Task: estimate the DFT (r2SCAN) result for NaAl₂S₃I in Cm.
Answer: static dielectric constant 6.6

Q: What does DFT (r2SCAN) give for InRhF₆ in R3̄?
A: The static dielectric constant is 5.4.

Q: What does DFT (PBEsol) give for Ge3N4 in P31c (+3.6% biaxial strain in the (11-20) plane)?
A: The static dielectric constant is 10.4.
When Ge3N4 (phase not stated) is measured, the static permittivity is 6.5 (film).

Task: estimate the DFT (r2SCAN) result for Cu₂CdSiSe₂Te₂ in C2 (remark: doubtful).
Answer: static dielectric constant 12.1